First-principles data

We ran PBE on HfZrGeSiO8 [I-4, tetragonal] and found that its CBM effective mass is 1.62 m₀. We ran r2SCAN on a (100)-oriented film of HfSi (about 14 Å thick) and found that its DOS near EF (about ±0.2 eV) is 0.377 states/eV per atom. Measurements on the (001) surface of MgO (Fm-3m) find a surface energy of 1.2 J/m² ((001) face, extrapolated to 0 K, cleavage or contact angle). When the (001) surface of MgO [Fm-3m] (4.3 Å film) is calculated with SCAN, the E_surf is 1.12 J/m². When a rock salt MgSe(001) slab [Fm-3m, cubic] (8.2 Å film) is calculated with PBE (remark: doubtful: it includes the strain energy of another functional's geometry), the E_surf is 0.40 J/m². We ran PBEsol on the (11-20) surface of Mn2BiAs [P-6m2] (5.7 Å film) and found that its ⟨dNN⟩ is 2.528 Å, its vertical distance between the film's topmost and bottommost nuclei is 4.346 Å and its min. internuclear distance is 2.447 Å. We ran PW91 on the neutral V_Se defect in stannite Cu2HgSnSe4 [I-42m, tetragonal] (32-atom cell, from the pure elements) (remark: doubtful: it includes the strain energy of another functional's geometry) and found that its E_f is 1.24 eV. We ran LDA on the (001) surface of Ti3GaAl2 [P2/m] (6.9 Å film) and found that its DOS near EF (about ±0.2 eV) is 1.311 states/eV per atom. When a PdAl2(311) slab [Fm-3m, cubic] (5.3 Å film) is calculated with PBEsol, the theoretical bandgap is 0.00 eV. We ran MACE-MPA-0 (machine-learned potential) on ZrHfTi2O8 [P2, monoclinic] and found that its mixing enthalpy with respect to C222 ZrTi3O8 and C222 ZrHf3O8 is 2.770 meV atom⁻¹. When ordered Mo0.5W0.5O3 [P4mm, tetragonal] is calculated with PBEsol, the average volume per atom is 14.0 Å³/atom. When a LiCaGaAs2(11-20) slab [P3m1, trigonal] (8.3 Å film) is calculated with PBEsol, the CBM depth below vacuum is 3.51 eV. We ran PBE+D3(BJ) on ZrSeTe [P-6m2, hexagonal] and found that its lattice constant a is 3.754 Å and its c-axis lattice parameter is 13.08 Å. When MgZnSnGeO6 [R3, rhombohedral] is calculated with rigid-ion Morse (force field), the C44 is 49.61 GPa, the frequency of the highest optical mode at Γ in the computed cell is 808.0 cm-1, the mixing enthalpy with respect to R3 MgZnSn2O6 and R3 MgZnGe2O6 is 7.769 meV atom⁻¹, the Hill-averaged Poisson ratio is 0.302, the longitudinal sound velocity vl (polycrystalline) is 6.614 km s⁻¹ and the S-wave velocity of the polycrystalline material is 3.524 km s⁻¹. We ran PBEsol on a BiCuSeO(100) slab [P4/nmm, tetragonal] (4.0 Å film) and found that its CBM depth below vacuum is 3.43 eV. When the neutral Mn_Ni defect (site 1 of 2) in MnNi3F8 [P2/m, monoclinic] (24-atom cell, from the pure elements) is calculated with PBEsol, the E_f is -1.78 eV. We ran PET-OMat-S (machine-learned potential) on the neutral V_Ru defect in BaCuRuAs2 [I-4m2, tetragonal] (25-atom cell, from the pure elements) and found that its E_f is 0.44 eV. We ran WC on NbTiN2 [P3m1, trigonal] and found that its DOS near EF (about ±0.4 eV) is 0.624 states/eV per atom. As measured, bulk HfO2 (phase not stated) has a band gap of 5.8 eV (approximate value). We ran HSE06 on the (001) surface of anatase HfO2 [I41/amd] (10.6 Å film) and found that its theoretical bandgap is 5.11 eV. When the As_Se defect (site 2 of 4) in RbKSe3 [P1, triclinic] (1 in 18) is calculated with LDA (remark: doubtful: it includes the strain energy of another functional's geometry), the ΔE_sub is 1.72 eV. We ran LDA on a GeSi5(100) slab [Imm2, orthorhombic] (7.8 Å film, hydrogen-capped) and found that its CBM depth below vacuum is 3.68 eV. We ran PBEsol on the (110) surface of LiRuGa2 [Fm-3m] (6.4 Å film) and found that its DOS near EF (about ±0.2 eV) is 0.492 states/eV per atom. We ran rSCAN on a (001) film of In (about 13 Å thick, with Sn for the outermost In) and found that its DOS near EF (about ±0.2 eV) is 0.338 states/eV per atom. We ran PBEsol on a chalcopyrite CdGeP2(110) slab [I-42d, tetragonal] (4.0 Å film) and found that its ⟨dNN⟩ is 2.313 Å, its vertical distance between the film's topmost and bottommost nuclei is 3.061 Å and its min. internuclear distance is 2.247 Å. We ran PBEsol on the Cl_Se defect in a sheet of NbWS3Se (25% Cl) and found that its separation of the outermost nuclei along the surface normal is 3.277 Å, its ⟨dNN⟩ (dopant site, 3-fold coordination) is 2.485 Å and its ΔA_atom/A_atom is -0.630 %. When the (0001) surface of alpha-Al2O3 [R-3c] (6.5 Å film) is calculated with r2SCAN+D4, the ionization potential (IP) is 7.45 eV. When MnTiAsSb [P3m1, trigonal] is calculated with PBE, the formation energy is -0.39 eV/atom. When the Ni_Al defect (next to 1 As and 3 Sb) in ordered AlAs0.5Sb0.5 [R3m, rhombohedral] (1 in 14) is calculated with PBE (remark: doubtful), the M_tot per cell is 0.999 μ_B and the largest on-site spin moment is 0.443 μ_B. We ran LDA on PbGeSi6C6Sn2 [Pm, monoclinic] and found that its DOS near EF (about ±0.4 eV) is 0.169 states/eV per atom. We ran HSE06 on SrCeO3 [P3m1, trigonal] and found that its theoretical bandgap is 3.47 eV. We ran SCAN on a neutral Se-on-Sn antisite (next to 4 S and 2 Se) in Zr2Sn2S5Se3 [Cm] (24-atom cell) and found that its theoretical widest gap in the density of states around EF is 0.308 eV and its theoretical electronic gap between occupied and empty levels is 0.308 eV. We ran PBE+D2 on In2GaTe3 [P-3m1, trigonal] and found that its DOS near EF (about ±0.4 eV) is 0.401 states/eV per atom. When KLaSiCO6 [Pmn21] is calculated with PBE+D3(BJ) (remark: doubtful: it includes the strain energy of another functional's geometry), the mixing enthalpy with respect to Pmn21 KLaC2O6 and Pmn21 KLaSi2O6 is 7.589 meV atom⁻¹.